Ba1 Br1 Te1 [No. 71] by MS1 => E_form -1.90 eV/atom
Co1 Ni12 Sn3 [No. 123] by r²SCAN (remark: doubtful: it includes the strain energy of another functional's geometry) => E_form -0.08 eV/atom
Ag1 Au1 Cu2 [No. 119] by GGA-PBEsol => E_form 0.02 eV/atom
BaCaBiBr [R-3m] by GGA-PBEsol => E_form -1.49 eV/atom
Pd4In3Sn3 [P2/c] by r²SCAN => E_form -0.42 eV/atom
Hg1 P4 Te1 Tl4 [No. 160] by MACE-MPA-0 (machine-learned potential) => E_form 0.15 eV/atom
Cd1 Hg1 Te5 Zn3 [No. 160] by HSE (remark: doubtful: it includes the strain energy of another functional's geometry) => E_form -0.52 eV/atom
HgMg2S2Se [R3m] by vdW-DF-cx (remark: doubtful: it includes the strain energy of another functional's geometry) => E_form -1.14 eV/atom
Pt1 Rh3 Y4 [No. 123] by PET-MAD-S 1.6 (machine-learned potential) => E_form -1.01 eV/atom
Ga1 N2 Ti7 [No. 225] by r²SCAN => E_form -0.96 eV/atom
Mo1 Nb1 S8 Sn2 [No. 12] by AM05 (remark: doubtful: it includes the strain energy of another functional's geometry) => E_form -0.58 eV/atom
Ge2 Os2 Pu1 [No. 139] by GGA-PBEsol => E_form -0.27 eV/atom